Computed values

## ScInGaTiO₆ [R3]
PBEsol results
density of states within about 0.2 eV of the Fermi level: 0.421 states/eV per atom
spin polarisation near the Fermi level: 67.43 %
largest spin moment on one atom: 0.414 μB

## Ru3PtGa4 [R-3m]
r2SCAN results
formation energy: -0.47 eV/atom

## MnNiTe₂O₈ [P3̄m1]
MS2 results
largest spin moment on one atom: 2.664 μB

## Ta₃ZnN [Cmcm], at 2 gigapascals
HSE06 results
density of states within about 0.2 eV of the Fermi level: 0.276 states/eV per atom

## Ag₆CdGa [P4/mmm]
PBEsol results
density of states within about 0.2 eV of the Fermi level: 0.313 states/eV per atom

## V₂TiZr₂N₅ [R3m], uniaxial [0001] strain of -0.75%
SG4 results
volume: 9.9 Å³/atom

## Cs₂NiTeO₆ [P3̄m1], at 16 gigapascals
evGW@r²SCAN results
theoretical band gap: 4.86 eV

## KAgH₃ [I4/mmm]
PET-OMat-S (machine-learned potential) results
remark: without LO-TO splitting
highest zone-center phonon frequency: 1457 cm-1

## Pb₂HgO₂Cl₂ [C2/m], under biaxial strain of +2.4% in the (010) plane, other dimensions fixed
DSH results
onset of strong absorption (10 per μm): 4.624 eV
reflectance at 589 nm: 13.23 %
refractive index at 589 nm: 2.144
extinction coefficient at 589 nm: 0.000
refractive index at 193 nm: 2.483
extinction coefficient at 193 nm: 1.383

## Ti₂PtNiSi₂ [R3m]
LDA results
formation energy: -0.89 eV/atom

## Y₃ScAl₄ [Im3̄m]
HSE12s results
theoretical band gap: 0.00 eV

## Cs3FeO4 [I4/mmm]
TM results
remark: doubtful: it includes the strain energy of another functional's geometry
formation energy: -1.24 eV/atom

## Ba2CuO3 [Immm], +3.6% biaxial strain in the (001) plane
PET-OMat-S (machine-learned potential) results
energy relative to the unstrained cell: 16.81 meV/atom
mean in-plane stress, positive in tension: 3.953 GPa

## HfFe2Al [Fm-3m]
PBEsol results
net magnetic moment: 0.21 μB/atom

## Ga₃PAsSb [P3m1], P3m1 chemical order, 17% hetero-pairs
PET-MAD-S 1.6 (machine-learned potential) results
energy relative to the P3m1 order with 33% unlike pairs: 1.063 meV/atom

## α-Ti [P63/mmc], +1% biaxial strain in the (11-20) plane, other dimensions held
spline MEAM (force field) results
energy relative to the unstrained cell: 2.689 meV/atom
mean in-plane stress, positive in tension: 2.413 GPa

## Ni₃Rh₃Al₂ [Pmmm], in the unit cell of Pt₃Rh₃Al₂
PBEsol results
density of states within about 0.2 eV of the Fermi level: 1.281 states/eV per atom
spin polarisation near the Fermi level: -5.98 %
largest spin moment on one atom: 0.261 μB

## PbSnO3 [R3c]
PBEsol results
remark: doubtful
refractive index at 193 nm: 2.166

## Ag₂PuCl₆ [C2/m]
HSE06 results
hole mass (harmonic mean over directions): 1.935 m_e
largest spin moment on one atom: 3.943 μB

## Ti₄PbC₃ [P6₃/mmc]
PET-OMAD-S (machine-learned potential) results
remark: without LO-TO splitting
highest zone-center phonon frequency: 658 cm-1

## 87R-SiC, under biaxial strain of +2.4% in the (112̄0) plane, other dimensions fixed
HSE06 results
theoretical smallest direct gap: 3.989 eV
energy relative to the unstrained cell: 21.59 meV/atom
mean in-plane stress, positive in tension: 13.38 GPa
expt.: unstrained SiC (3C, F-43m): smallest direct gap 6.0 eV (298 K)

## BaNiPb₃ [I4mm]
PBEsol results
density of states within about 0.2 eV of the Fermi level: 0.388 states/eV per atom
shear modulus (Hill average): 24.15 GPa
Young's modulus (Hill average): 63.06 GPa
elastic constant C11: 89.32 GPa
elastic constant C12: 36.83 GPa
elastic constant C13: 38.08 GPa

## ScTaRuIn [P4mm]
PBEsol results
formation energy: -0.33 eV/atom

## In4NAs3 [Pmm2], +1.5% biaxial strain in the (001) plane
HSE06 results
theoretical band gap: 0.00 eV

## Zr₂OF₅ [I4/mmm]
SevenNet-l3i5 (machine-learned potential) results
lowest optical phonon at the zone centre (negative if imaginary): 55.73 cm⁻¹

## Hf2S2SeTe [Cm], at 1 GPa
r²SCAN+D3(BJ) results
theoretical band gap: 0.15 eV

## CaMgPH [P6₃mc]
MACE-MPA-0 (machine-learned potential) results
elastic constant C44: 41.19 GPa
Poisson's ratio (Hill average): 0.238
longitudinal speed of sound in a polycrystal: 6.841 km/s
transverse speed of sound in a polycrystal: 4.009 km/s
elastic Debye temperature: 500.0 K

## HgPbTe2 [P-4m2]
AK13 results
remark: doubtful
mean electronic relative permittivity: 8.767
long-wavelength refractive index (mean over directions): 2.961

## NiAg₂Cu₂Ir₂ [P1], Cm chemical order, 46% hetero-pairs
HSE12s results
theoretical band gap: 0.00 eV

## SrGa2As2 [P63/mmc], on the lattice of SrGa2P2
r2SCAN results
bulk modulus: 86 GPa

## ScTiNi₂ [P4/mmm]
PET-OMat-S (machine-learned potential) results
bulk modulus: 122 GPa

## CuPt-ordered Ga₂PAs [R3m], at 0.5 gigapascals
r2SCAN results
lattice constant a: 3.921 Å
lattice constant c: 19.21 Å
density: 4.777 g/cm³
mean distance to the nearest neighbour: 2.379 Å
shortest distance from As to its first shell of neighbours: 2.419 Å
longest distance from As to its first shell of neighbours: 2.446 Å